Computed values

compound; space group; theory; result
Lu₃Ni₂₅; P3m1; r²SCAN; "max. atomic moment 0.75 μ_B; magnetisation μ0M 0.45 T; magnitude of the spin polarisation P at the Fermi energy 70 %; FM stabilisation energy against the most favourable competing order 11 meV per magnetic atom"
HgCdP₄; F222; HSE06; computed Eg 0.68 eV